Computed values

According to DFT-r2SCAN, the carbon interstitial neighboring an aluminum vacancy (Cᵢ–V_Al) in monoclinic AuAl (space group #11) (Al vacancy at Wyckoff 2e, nearest Au neighbor at 2.59 Å, β = 92°) (remark: not checked against measurements; a lower pair with a displaced host atom isn't counted; may depend on the cell's size; only metastable, as the same atoms are lower as a pair) has a formation energy relative to the most stable C site in the extreme Au-rich limit, where a native defect has zero formation energy of 0.98 eV, a formation energy relative to the most stable C site in the extreme Al-rich limit, where a native defect has zero formation energy of 2.91 eV and a formation energy above that of the most favorable C site, for chemical potentials at the middle of their allowed range of 1.94 eV.
At the RPBE level, the carbon interstitial neighboring a copper vacancy (Cᵢ–V_Cu) in tetragonal CuAl₂ (space group #140) (remark: not checked against measurements) shows a formation energy relative to the most stable C site in the extreme Cu-rich limit, where a native defect has zero formation energy of 0.91 eV, a formation energy relative to the most stable C site in the extreme Al-rich limit, where a native defect has zero formation energy of 0.16 eV and a formation energy above that of the most favorable C site, for chemical potentials at the middle of their allowed range of 0.54 eV.
At the RPBE level, C on Si's site near Si on Hf's site in tetragonal Hf₂Si (space group #140) (remark: not checked against measurements) shows a formation energy relative to the most stable C site in the extreme Hf-rich limit, where a native defect has zero formation energy of 5.70 eV, a formation energy relative to the most stable C site in the extreme Si-rich limit, where a native defect has zero formation energy of 1.96 eV and a formation energy above that of the most favorable C site, for chemical potentials at the middle of their allowed range of 2.97 eV.
According to DFT-PBEsol, the carbon interstitial neighboring an aluminum vacancy (Cᵢ–V_Al) in monoclinic Al₈Mo₃ (space group #12) (V_Al(4i) whose nearest Al neighbor lies at 2.68 Å, β = 101°) (remark: not checked against measurements) has a formation energy relative to the most stable C site in the extreme Al-rich limit, where a native defect has zero formation energy of 2.43 eV, a formation energy relative to the most stable C site in the extreme Mo-rich limit, where a native defect has zero formation energy of 1.52 eV and a formation energy above that of the most favorable C site, for chemical potentials at the middle of their allowed range of 1.98 eV.